{"compound": "hafnium disulfide (HfS2)", "space_group": "P63mc, #186", "method": "GLLB-SC", "calculated lowest direct bandgap [eV]": 3.025}
{"compound": "SnWO5 (tin tungsten oxide)", "space_group": "I4mm, #107", "system": "under an applied pressure of 8 GPa", "method": "HSE06@PBE", "calculated E_gap [eV]": 4.01}